Cd2SSe (C2/m) by HSE → ΔHf -0.63 eV atom⁻¹
BrCl2F6K3 (C2/m) by GAM (remark: doubtful: it includes the strain energy of another functional's geometry) → ΔHf -1.74 eV atom⁻¹
CaSe3Sn2 (P-3m1) by HSE → ΔHf -0.96 eV atom⁻¹
antiperovskite Cr3GaN by r²SCAN → ΔHf -0.09 eV atom⁻¹
Al3BGaP5 (R3m) by r²SCAN+SOC (remark: doubtful: it includes the strain energy of another functional's geometry) → ΔHf -0.49 eV atom⁻¹
TiCu2 (Cmcm) by HSE (remark: doubtful: it includes the strain energy of another functional's geometry) → ΔHf -0.05 eV atom⁻¹
CN5Ta5W (P3m1) by r²SCAN+SOC → ΔHf -0.98 eV atom⁻¹
NiPd5GeSi2 (Amm2) by HSE → ΔHf -0.75 eV atom⁻¹
Ti5Nb (Cmmm) by HSE → ΔHf 0.13 eV atom⁻¹
AlGaO3 (Cmc21) by rVV10 → ΔHf -2.49 eV atom⁻¹
AlHfIrMg (F-43m) by RPA@r²SCAN → ΔHf -0.65 eV atom⁻¹
Ni4Bi3PTe4 (P3m1) by rVV10 → ΔHf -0.11 eV atom⁻¹
GeS2Zn (R3m) by r²SCAN+rVV10 → ΔHf -0.56 eV atom⁻¹
Hf2NbO8Sc (I-4) by MACE-MPA-0 (machine-learned potential) → ΔHf -3.40 eV atom⁻¹
CaMg2O8Sb2 (P-3) by optPBE-vdW → ΔHf -2.16 eV atom⁻¹
W3Al2 (P4/mbm) by PET-MAD-S 1.6 (machine-learned potential) → ΔHf 0.21 eV atom⁻¹
CuRhTa2 (P4/mmm) by GGA-PBEsol → ΔHf -0.14 eV atom⁻¹
Ag2SSe3SnZn (Cm) by HSE → ΔHf -0.46 eV atom⁻¹
PPt5Sc (P4/mmm) by r²SCAN+rVV10 → ΔHf -0.91 eV atom⁻¹
Ga7N3P4 (R3m) by r²SCAN → ΔHf -0.30 eV atom⁻¹
SrCaMo2O8 (I-4) by GGA-PBEsol → ΔHf -2.63 eV atom⁻¹
LuCu4Ga (Cmmm) by r²SCAN → ΔHf -0.30 eV atom⁻¹
Se4SnTi (C2/m) by HSE06+D3(BJ) → ΔHf -0.79 eV atom⁻¹
CuTe2Ti6 (P-62m) by r²SCAN → ΔHf -0.42 eV atom⁻¹